Simulation summary

ωB97M-V//PBE0-D3(BJ) predicts that the gas-phase reaction Re(CF3)(CO)5 → Re(CO)5 + CF3 has an enthalpy of bond dissociation at 298 K of 297.0 kJ/mol, a G(products) − G(reactants) at 298 K and 1 bar of 246 kJ/mol, a G(products) − G(reactants) at 500 K and 1 bar of 210 kJ/mol and a G(products) − G(reactants) at 700 K and 1 bar of 175 kJ/mol. RPBE//PBE0-D3(BJ) predicts that the gas-phase reaction Al(CH3)ClI → AlCl + CH3I (remark: the same calculation in ωB97M-V missed its lab check on main-group barriers) has an activation enthalpy of an individual reaction step at 298 K of 343.6 kJ/mol. ωB97M-V//r2SCAN+rVV10 predicts that the reaction O-H* + PH3 → O-PH2* + H2 on dried amorphous SiO2, with strained, exposed Si and 1.4 free OH per nm² (1.45 nm² cell) (remark: not checked against measurements; one patch of a glass that a learned potential made; other bonds change too; the slab has a lower form) has an energy of the adsorbed products relative to the separated reactants of 0.08 eV, an overall energy change of reaction from isolated reactants to isolated products of 0.11 eV and an energy cost of desorbing the volatile by-product of 0.03 eV. transition-state theory on optB88-vdW//r2SCAN+rVV10 gives the reaction SiMe3(NMe2) → SiMe3* + NMe2* (SiMe3(NMe2) = (dimethylamino)trimethylsilane) on non-crystalline Ta₂O₅ with 4.7 surface OH groups per square nanometer (lateral cell area 1.27 nm², under 10 Pa of gas) (remark: r2SCAN+rVV10 missed its lab check on sticking probabilities; one patch of a glass that a learned potential made; the product can fall back, so it assumes a further step that takes 1 s; the slab has a lower form; with estimated vibrations) a log10 of the net rate per site in s⁻¹ at 150 °C, ignoring competing reactions of 1.7, a log10 of the net rate per site in s⁻¹ at 250 °C, ignoring competing reactions of -1.3, a log10 of the net rate per site in s⁻¹ at 350 °C, ignoring competing reactions of -3.4 and a log10 of the net rate per site in s⁻¹ at 450 °C, ignoring competing reactions of -4.9. rev-vdW-DF2 gives the reaction CCHCHCHC* → CCHCHCC* + H* on Rh(211) a dTS(C-H), breaking bond of 1.72 angstrom, an abs(ν_imag) at the TS, rigid slab of 825 1/cm, a net adsorbate charge at the transition state from Bader analysis of -0.79 e and an E_ZPE(TS) − E_ZPE(IS) of -0.17 eV. r2SCAN predicts that hexagonal Si₃N₄ (silicon nitride) [P6₃/m, No. 176] (β-Si₃N₄ prototype, compression ∥ [0001], all other σij = 0) (remark: past the first instability in r2SCAN) has a dilatation ΔV/V0 at an applied compressive strain of 12% of -8.5 %, a dilatation ΔV/V0 at an applied compressive strain of 14% of -10.0 %, a dilatation ΔV/V0 at an applied compressive strain of 16% of -11.7 %, a dilatation ΔV/V0 at an applied compressive strain of 18% of -13.2 %, a dilatation ΔV/V0 at an applied compressive strain of 20% of -15.1 % and a dilatation ΔV/V0 at an applied compressive strain of 22% of -16.6 %. r2SCAN-D4//ωB97X-D3(BJ) gives dissociative electron attachment to gas-phase AlI yielding I⁻ and Al (remark: not checked against measurements) a minimum energy thermochemically required for the reaction at 0 K of 0.65 eV. ωB97M-V//ωB97X-D3(BJ) gives gaseous CuCl(SMe2) (name: chloro(dimethyl sulfide)copper) (remark: not checked against measurements; unsure, as CCSD(T) disagrees; the double hybrid and the other functionals disagree) an IE_v of 8.90 eV and an anion VDE (rearranged anion structure) of 3.44 eV. ωB97X-D3(BJ) gives the gas-phase reaction MoCl5 + cyclo[NHSiH2NHSiH2] → Mo(cyclo[NSiH2NHSiH2])Cl4 + HCl (second reactant: a molecular model of a silazane ring of two Si; surface modeled: silicon nitride) (remark: a structure keeps a stray imaginary mode) a reaction entropy change ΔS at 298 K and a pressure of 1 bar of -28.5 J/(mol K) and a ZPE contribution to the enthalpy of reaction of -10.0 kJ/mol. r2SCAN+rVV10 gives the restructured bare (010) surface of β-Ga₂O₃ following adsorption of 7.3 hydrogen atoms per square nanometer (1.37 nm^2 surface supercell) (remark: a rebuilt layer, which a real surface needn't reach; from a provisional projection) an initial-state average ICOHP of the back bonds to Ga left unbroken, for surface O that gains 1 added H neighbours of -6.16 eV and an avg. ICOHP (O–Ga back bonds, intact), after modification, surface O bound to 1 added H of -5.07 eV. transition-state theory on r2SCAN+rVV10 gives RuO4 adsorbed on a full inhibitor layer of aniline (bound by aniline → C6H6N* + ½ H2; 1.9 per nm²) on pristine Ru(0001) (simulation cell cross-section 1.57 nm²) (remark: not checked against measurements; with estimated vibrations) an Arrhenius parameter Ea of molecular desorption at 250 °C of 4.70 eV, a log10 of the desorption prefactor of the molecularly adsorbed species in s⁻¹ at 250 °C of 17.2, a base-10 logarithm of the rate constant for desorption of the intact molecule in s⁻¹ at 150 °C of -38.8, a base-10 logarithm of the rate constant for desorption of the intact molecule in s⁻¹ at 250 °C of -28.1 and a base-10 logarithm of the rate constant for desorption of the intact molecule in s⁻¹ at 350 °C of -20.8. ωB97X-D3(BJ) gives gaseous GaMe2(OtBu)⁻ (doublet, anion of: (tert-butoxo)dimethylgallium) (remark: the ion is at best metastable) a ZPE of 5.319 eV. r2SCAN+rVV10 gives the noncentrosymmetric orthorhombic Pca2₁ polymorph of HfO₂ (in-plane lattice fixed to the polar phase's (101) plane at 0% biaxial strain, most stable orientation of this phase) an effective coordination number around Hf of 6.8, an average first-shell bond length of Hf of 2.132 angstrom, an effective coordination number around O of 3.4 and an average first-shell bond length of O of 2.131 angstrom. harmonic transition-state theory on RPBE//rev-vdW-DF2 gives the reaction Mo((CH3)3CN)2(N(CH3)2)(NH)* → Mo((CH3)3CN)2(NH)* + N(CH3)2* on Mo/N-terminated β-Mo2N(001) (remark: the program warned about an electronic state) a base-10 logarithm of the forward reaction rate constant in s⁻¹ at 200 °C of 5.9, a base-10 logarithm of the forward reaction rate constant in s⁻¹ at 300 °C of 7.2, a base-10 logarithm of the forward reaction rate constant in s⁻¹ at 400 °C of 8.1 and a log10 of the backward rate constant in site⁻¹ s⁻¹ at 300 °C and unit coverages of 6.1. rev-vdW-DF2 with HSE06 band edges predicts that interstitial N in zinc-blende CdS [F-43m] (with the pure elements as reservoirs) (remark: a lower state may be missing; not checked against measurements) has a defect formation energy at mid-gap of 3.23 eV and a ground-state defect charge for EF − EV = Eg/2 of 1 e. B2GP-PLYP-D3(BJ)//ωB97X-D3(BJ) predicts that the gas-phase dissociative electron attachment e⁻ + Ga(NEtMe)3 → Ga(NEtMe)2⁻ + NEtMe (remark: not checked against measurements) has a minimum energy thermochemically required for the reaction at 0 K of 1.59 eV. ωB97X-D3(BJ) predicts that gaseous TiMeF3⁻ (doublet, anion of: trifluoro(methyl)titanium) has a minimum Hirshfeld atomic spin population ρs(F) of 0.02 and a highest Hirshfeld spin population among the fluorine atoms of 0.03. ωB97M-V//ωB97X-D3(BJ) predicts that the gas-phase dissociation ReO2F2⁻ → ReOF2 + O⁻ (remark: not checked against measurements) has an E_diss at 0 K of 6.72 eV. ωB97X-D3(BJ) gives gaseous LaBr3⁺ (doublet, cation of: lanthanum tribromide) a center-to-ligand d_min(La–Br) of 2.635 angstrom, a longest La(center)–Br(ligand) distance of 2.786 angstrom, a minimum Br-La-Br angle of 62 degrees and a largest angle subtended at La by two Br atoms of 109 degrees. PBE0-D3(BJ)//ωB97X-D3(BJ) predicts that the gas-phase oxidative addition Ru(chd)(CO)2 + SiH2Cl2 → Ru(SiH2Cl)(chd)Cl(CO)2 (chd: 1,3-cyclohexadiene) (remark: the same calculation in ωB97M-V missed its lab check on activation energies; part of the path wasn't followed, so the barrier may be higher) has an enthalpic barrier at 298 K from infinitely separated reactants along the singlet reaction path of -19.8 kJ/mol. LAK on r2SCAN geometries gives a metal with a share of the trapped electrons at an O vacancy (charge 0) in amorphous indium gallium zinc oxide with an atomic ratio of In:Ga:Zn = 5:1:3 (remark: such values missed their lab check, which had only other elements; a learned potential made the glass; some sites may ionize in a larger cell; some sites aren't minima in HSE06) an unsigned ¹¹⁵In QCC (C_Q), avg. of 16 In sites of 218 MHz, a magnitude of the ¹¹⁵In NQCC C_Q, lowest of 16 In-occupied sites of 92 MHz, a ¹¹⁵In nuclear quadrupole coupling constant C_Q (absolute value, maximum over 16 indium sites) of 387 MHz, a variability (1 SD) in the magnitude of the ¹¹⁵In QCC (C_Q) across 16 In-occupied sites of 81 MHz, an average magnitude of C_Q = e²qQ/h for ¹¹⁵In over the 4 sites with In–O coordination number 3 of 268 MHz and an average magnitude of C_Q = e²qQ/h for ¹¹⁵In over the 6 sites with In–O coordination number 4 of 224 MHz. scalar-relativistic CCSD(T) gives an isolated pair of neutral W and Bi atoms (lowest electronic state found, head-on collision, by centre-of-mass energy) (remark: not checked against measurements; lacks spin-orbit coupling, which matters here; less sure, as one determinant describes the pair poorly) a distance of closest approach at 30 eV of 1.595 angstrom. RPBE at r2SCAN's lattice predicts that a silicon substitutional on gallium (Si_{Ga}) in GaAs (gallium arsenide) (charge +1, Td symmetry, local vibrational mode: the only one, 3-fold degenerate) has a vibrational wavenumber in the harmonic approximation using a cell with 64 sites and a single k point of 386 1/cm. r2SCAN-D4//ωB97X-D3(BJ) gives the product complex for the gas-phase protonolysis reaction GaF₃ + HI → GaF₂I + HF (singlet spin state) (remark: not checked against measurements) a 298 K enthalpy referenced to the isolated reactants of -100.3 kJ/mol.